Computed values

a free-standing (001) film of 12 cation layers cut from polar orthorhombic (Pca21) Hf0.5Zr0.5O2, polar axis c, Hf and Zr in alternate planes, with 1 × (OH⁻ added on the positive face and H⁺ added on the negative face) per 26 Å² cell by r²SCAN on r²SCAN+rVV10 geometries (remark: not checked against measurements) → surface energy (mean of both faces, relative to the crystal and free H2O at 0 K) 1.29 J/m², energy relative to the bulk monoclinic (P21/c) phase and free H2O at 0 K 232.7 meV per cation, energy of the crystal that it was cut from relative to the bulk monoclinic (P21/c) phase 55.3 meV per cation
additional aluminum atom in the amorphous Si2N2O matrix, charge +1, mean over cells' lowest sites by r²SCAN (remark: this method missed its lab check; a learned potential made the glass; the guest binds to a flaw of the glass in some cells) → distance from Al to its nearest atom 1.78 Å
YPd2In (Fm-3m), r2SCAN structure by r²SCAN with spin–orbit coupling (remark: the lattice has imaginary phonons at 295 K in one or more functionals) → mean Fermi velocity 7.43 ×10⁵ m/s
amorphous indium zinc oxide with an atomic In:Zn ratio of 5:1, O atom (bonded to 3 In; 2.90 Å from the defect) at an O vacancy (charge +2; the missing O was bonded to 4 In; nearest metals In at 2.3 Å, In at 2.5 Å, In at 2.6 Å, In at 2.7 Å and Zn at 3.2 Å) by r²SCAN (remark: such values missed their lab check; a learned potential made the glass) → quadrupole coupling C_Q of ¹⁷O 6.46 MHz, field-gradient asymmetry η 0.73
anatase TiO2:Ba,F (1 Ba replacing Ti, 2 F replacing O, 8-formula-unit cell), lowest arrangement found, stress-free, space group P-42m, the ideal anatase cell's axes a ≤ b, single domain at 0 K and fixed strain by PBEsol (remark: the same calculation in r2SCAN+rVV10 missed its lab check) → mean static permittivity 42.7, static permittivity along a 51.4, static permittivity along b 51.4, static permittivity along c 25.3
N-doped amorphous In-Zn-O (one N_O, In:Zn = 1:1), mean over sites by DD-PBE0 (remark: a learned potential made the glass; not checked against measurements, and a related check on crystals missed) → reaction energy of filling the O vacancy (negative if favourable) (from ½N2, charge 0 when empty and -1 when filled, Fermi level at the conduction band minimum) 0.75 eV, reaction energy of filling the O vacancy (negative if favourable) (from ½N2, charge +2 when empty and -1 when filled, Fermi level at the conduction band minimum) 0.51 eV
NH2- and NH-terminated a-Si3N4 (rearranged structure), one impact of a neutral 35 eV Ar atom, incident along the normal, aimed at a point 0.1 Å from the middle of the widest gap between the top atoms, on a line that passes 1.87 Å from H 2.1 Å below the top and 0.54 Å from N 3.1 Å below the top, slab at 0 K, at the moment of the greatest force on the projectile by r²SCAN molecular dynamics (remark: one trajectory, not a mean; a learned potential made the glass) → force on the projectile 26.9 eV/Å, distance from the projectile to the nearest N atom 1.61 Å
a-SiO2 (4.1 OH/nm²), dicobalt hexacarbonyl tert-butylacetylene adsorbed, 1.45 nm² cell, gas at 10 Pa by transition-state theory on ωB97M-V//r²SCAN+rVV10 (remark: not checked against measurements; its electronic state is in doubt; one patch of a glass that a learned potential made; the slab has a lower form) → log10 of the equilibrium fractional coverage by the intact molecule, ignoring reactions (250 °C) -5.4
a-In–Ga–Zn–O with cation ratio In:Ga:Zn = 2:1:1, O atom (of a hydroxyl; neighbours In at 2.18 Å (which has 5 O), In at 2.28 Å (6 O), In at 2.38 Å (5 O); H at 0.977 Å; 0.98 Å from the defect) at interstitial H (charge +1; as a hydroxyl; nearest metals In at 2.6 Å, Ga at 2.6 Å, In at 2.7 Å, Ga at 2.8 Å and In at 2.8 Å), 1 eV broadening, energy scale calibrated to ZnO's measured peak by r²SCAN with a full core hole (remark: such values missed their lab check; a learned potential made the glass) → onset of the O K-edge absorption (where the cross-section reaches 0.25 Mb) 533.52 eV, centroid of the O K-edge absorption (over 528 to 548 eV) 539.15 eV, peak energy of the O K-edge absorption (1st of 3 peaks) 535.8 eV, peak energy of the O K-edge absorption (2nd of 3 peaks) 539.4 eV, peak energy of the O K-edge absorption (3rd of 3 peaks) 544.3 eV
LiIn (Fd-3m), r2SCAN structure by r²SCAN (remark: the lattice has imaginary phonons at 295 K in one or more functionals) → ballistic conductance per area (across the (001) plane) 0.156 ×10¹⁵ S/m², ballistic conductance per area (across the (110) plane) 0.156 ×10¹⁵ S/m², ballistic conductance per area (across the (111) plane) 0.154 ×10¹⁵ S/m²
amorphous HfO2 with 6.7 OH per nm², intact adsorbed HexSH, coverage 0.84 per nm² by r²SCAN on r²SCAN+rVV10 geometries (remark: one small patch, and a learned potential made the glass) → shift of the vacuum level by the adsorbate (relative to the adsorbate-free surface) -0.09 eV
La4Al5Br2 (Cmmm), r2SCAN structure, axes c < a < b by LAK + Boltzmann transport with a constant mean free path (remark: not checked against measurements) → transverse orbital magnetoresistance Δρ/ρ (averaged over three axes, with field times mean free path at 100 T nm) 3.6 %, transverse orbital magnetoresistance Δρ/ρ (averaged over three axes, with field times mean free path at 1000 T nm) 82 %, longitudinal orbital magnetoresistance Δρ/ρ (averaged over three axes, with field times mean free path at 100 T nm) 1.7 %, longitudinal orbital magnetoresistance Δρ/ρ (averaged over three axes, with field times mean free path at 1000 T nm) 27 %
*CH3Br → *CH3 + *Br over Mo(110) by harmonic transition-state theory on optB88-vdW//rev-vdW-DF2 (remark: the same calculation in rev-vdW-DF2 missed its lab check on barriers) → log10 of the forward rate constant in s⁻¹ (200 °C) 10.1, log10 of the forward rate constant in s⁻¹ (300 °C) 10.6, log10 of the forward rate constant in s⁻¹ (400 °C) 10.9, log10 of the backward rate constant in s⁻¹ (300 °C, per site at unit coverages) -9.5, log10 of the reaction probability per collision from the gas (300 °C) 0.0
wurtzite GaN (P63mc), Ge on N's site, charge +1, spin 1, about C3v symmetry, nucleus: Ga with 4 N at 1.94 to 1.97 Å, 3.69 Å from the atom with the most spin, mean of 6 alike by r²SCAN on HSE06 geometries → quadrupole coupling eQVzz/h of ⁶⁹Ga 7.95 MHz, net spin on the atom (in its Voronoi cell) -0.001 electrons
Ru(CH2CHCHCH2)(CO)2 on Ru(0001) by rev-vdW-DF2 (remark: this method missed its lab check) → formation energy (against Ru(s), CH4(g), H2O(g) and H2(g)) 5.44 eV
low-density amorphous InGaZnO4 (4.75 g/cm³), O atom (bonded to 3 In and 1 Zn; 3.34 Å from the defect) at an O vacancy (charge +2; the missing O was bonded to 1 In, 1 Ga and 1 Zn; nearest metals Zn at 2.3 Å, In at 3.3 Å, Ga at 3.3 Å and In at 3.6 Å) by LAK on r²SCAN geometries (remark: such values missed their lab check; a learned potential made the glass) → quadrupole coupling C_Q of ¹⁷O 2.46 MHz
Zn-Ge co-doped wurtzite AlN with 12.5% Zn and 12.5% Ge on the cation sites, stress-free, one quasi-random Al36Zn6Ge6N48 cell by PBEsol → longitudinal sound speed along c at open circuit 9.61 km/s
lanthanum–lutetium neutral-atom pair in isolation, lowest electronic state found, head-on collision, by centre-of-mass energy by scalar-relativistic r²SCAN (remark: not checked against measurements; r2SCAN's free La atom has a configuration that isn't the lowest in CCSD(T)) → distance of closest approach (at 1 eV) 2.125 Å, distance of closest approach (at 3 eV) 2.004 Å, distance of closest approach (at 10 eV) 1.781 Å, distance of closest approach (at 30 eV) 1.531 Å, distance of closest approach (at 100 eV) 1.247 Å
reaction Rh(chd)* → Rh(cyclo[CH2CHCHCHCHCH])* + H* on Rh(111), chd: 1,3-cyclohexadiene by optB88-vdW//rev-vdW-DF2 (remark: this method puts whole depositions too far uphill) → reaction energy (each species adsorbed separately) -0.33 eV
the 180° domain wall on (10-10) in wurtzite Al0.667Zn0.167Hf0.167N, the zigzag inversion boundary IDB*, one random arrangement of 216 sites by PBEsol on r²SCAN+rVV10 geometries (remark: not checked against measurements) → wall energy 180 mJ/m², mean barrier for the wall to move one step, held flat 294 mJ/m²
intermediate of the gas-phase silylation Ir(acac)(cod) + Si2H6 → Ir(SiH3)(cod) + SiH3OC(CH3)(CHC(CH3)(O)), singlet, whose only reacting bonds are the old Ir-O and the new Ir-Si; acac: acetylacetonate, cod: 1,5-cyclooctadiene by PBE0-D3(BJ)//ωB97X-D3(BJ) (remark: not checked against measurements) → enthalpy at 298 K relative to the separated reactants -71.6 kJ/mol
aqueous cleavage of the Ge-Ge bond of Ge(OH)2-Ge on an edge of a ten-atom cage cut from germanium and capped with H, as on a (100) face (a cluster model of germanium) by HF, 3 further explicit waters, etchant at 1 mol/L, associative path by ωB97M-V/SMD//B3LYP-D4 (remark: this method missed its lab check; in ωB97M-V/SMD it lies below a neighboring minimum, so is no barrier from that side) → Gibbs energy of the third transition state relative to the separated reactants (H transfer, 25 °C) 119.9 kJ/mol, Gibbs energy of the fourth transition state relative to the separated reactants (H transfer, 25 °C) 120.6 kJ/mol
orthorhombic TiSi (Pnma, orthorhombic), oxygen atoms inserted at random interstitial positions, 3.1 per 100 lattice sites by LDA on PBEsol geometries → density of states at the Fermi level 0.35 states/(eV atom)
As on Ga's site near the interface of Al2O3 on As-terminated In0.5Ga0.5As(001), 8.3 Å into the In0.5Ga0.5As from interface 1, the upper As-terminated (001) face of In0.5Ga0.5As against Al2O3 by HSE06 (remark: one site in one model; shallow levels aren't counted) → stable charge with the Fermi level at the VBM of In0.5Ga0.5As 2 e, stable charge with the Fermi level at the CBM of In0.5Ga0.5As 0.00 e
a-In–Ga–Zn–O with cation ratio In:Ga:Zn = 3:2:1, In atom (with a share of the trapped electrons; neighbours O at 2.15, 2.22, 2.26, 2.27 and 2.30 Å; nearest metal In at 2.81 Å; 2.7 Å from the defect) at interstitial H (charge -1; as a hydroxyl; nearest metals Zn at 2.3 Å, Ga at 2.5 Å, In at 2.7 Å, In at 2.7 Å and In at 2.7 Å) by r²SCAN (remark: such values missed their lab check, which had only other elements; a learned potential made the glass; it may ionize in a larger cell; metals trap two of the electrons, and in HSE06 such forms are almost never as stable as charge +1; includes a lasting rearrangement of the glass) → quadrupole coupling C_Q of ¹¹⁵In 165 MHz, field-gradient asymmetry η 0.46
vitreous Zr2Al2O7, reaction Al-O + HF → Al-F + H-O of one molecule with one Al-O bond, at one 1.78 Å bond picked as typical, with the attacked Al bonded to 5 O, and the leaving O to 2 Al and 1 Zr at angles of 95° and 136° to the bond, in the product by r²SCAN+rVV10 (remark: a learned potential made the glass; other bonds change too; the molecule falls apart with no barrier; the attacked bond doesn't fully break) → Bader charge of the attacked Al 2.50 e, Bader charge of the leaving O -1.50 e, Bader charge of the molecule's F -0.90 e, Bader charge of the transferred H 0.66 e
hydrogen-passivated (2×1) reconstruction of the silicon (001) surface, outside the reaction site, reaction BCl3(g) → BCl2* + Cl* (dissociative adsorption) at neighbouring atoms of two dimers in one row (bare Si and bare Si), 2.36 nm² cell by RPBE//r²SCAN+rVV10 (remark: not checked against measurements) → reaction energy (from the separated reactants to the product) -1.86 eV
initially bare amorphous Al2O3, after adsorbing 14.4 HCl per nm², 1.11 nm² cell by HSE06//r²SCAN+rVV10 (remark: a rebuilt layer, which a real surface needn't reach; one patch of a glass that a learned potential made) → highest occupied level of the slab's upper half (relative to vacuum) -8.57 eV, lowest unoccupied level of the slab's upper half (relative to vacuum) -2.98 eV
a-In–Ga–Zn–O with cation ratio In:Ga:Zn = 1:1:2, Ga atom (bonded to 4 O at 1.84 to 1.91 Å), defect-free, quenched sample 3 by r²SCAN with semicore states (remark: such values missed their lab check; a learned potential made the glass; the sign means little, as η is near 1) → quadrupole coupling C_Q of ⁷¹Ga -12.9 MHz
w-Al0.67Sc0.33N(0001) capacitor (Pd(111) electrodes, shorted, V = 0), 8 cation planes thick, ordered alloy with zigzag chains of the rarer cation, fcc Pd strained to fit the film, abrupt single-domain model by RPBE on r²SCAN+rVV10 geometries (remark: not checked against measurements) → out-of-plane electric field in the film (negative if it opposes the polarization) -1.4 MV/cm
gaseous RhMe3, name: trimethylrhodium by ωB97M-V without VV10//ωB97X-D3(BJ) → dipole moment 1.29 D
o-phase HfO2(100) on an amorphous SiO2 layer, O atom (bonded to 1 Si at 1.64 Å and 2 Hf at 2.16 to 2.17 Å; 0.1 Å into the amorphous SiO2 from the interface) in a stack by HSE06 (remark: one small model of the interface) → intrinsic-atomic-orbital (IAO) charge of O (ground state) -0.85 e